{"compound": "intermetallic Mo2Al", "space_group": "P6_3/mmc", "method": "SevenNet-l3i5 (machine-learned potential)", "atomic volume [Å^3/atom]": 15.4}
{"compound": "barium lead fluoride (Ba2PbF6)", "space_group": "Immm", "system": "(010) biaxial strain, ε = +1.6%", "method": "optB88-vdW", "total energy per atom referenced to zero strain [meV per atom]": 3.126, "direction-averaged in-plane stress σip (positive for tension) [GPa]": 1.656}
{"compound": "intermetallic Pd2AgAl", "space_group": "P4/mmm", "method": "PBEsol", "lowest zone-center optical phonon frequency (negative if imaginary) [cm-1]": 106.3, "phonon-limited basal-plane resistivity at 300 K [μΩ·cm]": 5.090, "c-axis electron-phonon resistivity at 300 K [μΩ·cm]": 3.552, "electron-phonon coupling strength λ": 0.177, "electron mean free path (EMFP) at 300 K [nm]": 26.48}
{"compound": "intermetallic MoZn3", "space_group": "P4/mmm", "system": "in the TaZn3 lattice", "method": "r2SCAN+SOC", "DOS within ~0.2 eV of EF [states/eV per atom]": 0.686, "avg. Fermi velocity vF [10⁵ m/s]": 3.723}
{"compound": "tin magnesium selenide (SnMgSe2)", "space_group": "P6_3mc", "system": "+1.6% axial strain in the [1-100] direction", "method": "HSE06", "theoretical band gap Eg [eV]": 1.47}
{"compound": "PtKO6I", "space_group": "P312", "method": "WC", "atomic volume [Å^3/atom]": 15.9}
{"compound": "Mo2Co", "space_group": "I4/mcm", "method": "PBEsol", "bulk resistivity at room temperature [μΩ·cm]": 54.4}
{"compound": "Rb2HfCl6 (rubidium hafnium chloride)", "space_group": "R-3", "method": "r2SCAN", "atomic volume [Å^3/atom]": 29.4}
{"compound": "Ti6Al2C", "space_group": "P-62m", "method": "HSE06", "remark": "without LO-TO splitting", "highest Γ-point phonon frequency [cm-1]": 591}
{"compound": "potassium sodium lead bromide (KNaPb2Br6)", "space_group": "R3", "system": "+0.8% axial strain in the [1-100] direction", "method": "BEEF-vdW", "total energy per atom referenced to zero strain [meV per atom]": 0.085, "uniaxial stress (tension positive) [GPa]": 0.112}
{"compound": "Mg2Co3In", "space_group": "Cmmm", "system": "on the lattice of Mg2Rh3In", "method": "r2SCAN", "remark": "doubtful: the run may have ended in a false, metastable or unconverged electronic or spin state; without LO-TO splitting", "highest Γ-point phonon frequency [cm-1]": 284}
{"compound": "intermetallic TiNb5", "space_group": "Cmmm", "system": "at 7.5 GPa", "method": "SevenNet-l3i5 (machine-learned potential)", "atomic volume [Å^3/atom]": 17.3}
{"compound": "Zr2SSeTe2", "space_group": "P3m1", "system": "at 1 GPa", "method": "HSE06+D3(BJ)", "theoretical band gap Eg [eV]": 0.00}
{"compound": "NbTaCN", "space_group": "Pmn2_1", "method": "PBEsol", "atomic volume [Å^3/atom]": 10.7}
{"compound": "potassium yttrium telluride (KYTe2)", "space_group": "P-3m1", "method": "HSE06", "theoretical minimum direct energy gap [eV]": 2.631}
{"compound": "Mg2Ca2Sr2AsP3", "space_group": "Cm", "method": "r2SCAN", "remark": "without LO-TO splitting", "highest Γ-point phonon frequency [cm-1]": 344}